When three-coordinate oxygen vacancy neighboring scandium in a 4 nm HfO₂ film with a 3.45 nm SiO₂ underlayer is calculated with VASP (PBEsol, Makov-Payne), the binding energy E_bind is 0.920 eV, the memory window is 3.84 V, the log10 retention time (s) is 6.46 and the log10 of the erase time in seconds is -2.23.